{"compound": "Ru(acac)3* decomposition to Ru(acac)2* and acac* over Ru(101̄5)", "system": "acac: acetylacetonate", "method": "r2SCAN+rVV10//rev-vdW-DF2", "remark": "the same calculation in rev-vdW-DF2 missed its lab check; the barrier may be too low, as DFT didn't follow the whole path; the barrier may be far too high, as the path may not begin at the reactant's lowest pose", "activation barrier from the adsorbed reactant [eV]": 0.67, "energy of the transition state relative to the gas-phase reactant [eV]": -5.76}
{"compound": "H-transfer step from adsorbed CH₂C(O)CHC to the Mo(110) surface, CH₂C(O)CHC* → CHC(O)CHC* + H*", "method": "RPBE//rev-vdW-DF2", "activation barrier from the adsorbed reactant [eV]": 0.89}